Simulation summary

Si at the Σ11 symmetric tilt grain boundary of bcc Mo with boundary plane (113) and tilt axis [1-10], one solute atom per 0.99 nm²; PBEsol (remark: the same calculation in r2SCAN missed its lab check); E_seg,min (from a bulk Mo substitutional site, negative if bound) -1.25 eV
interfacial F at coincident Mo(001)/TiN(001), most stable interstitial site, one solute atom per 0.79 nm², matched at 8:9 surface cells, rotated by 45°, TiN strained by -0.7% and -0.7%; r2SCAN (remark: not checked against measurements; an idealized interface, with no sites tried inside the TiN); energy change on moving the solute from a substitutional site in bulk Mo to the segregation site -2.98 eV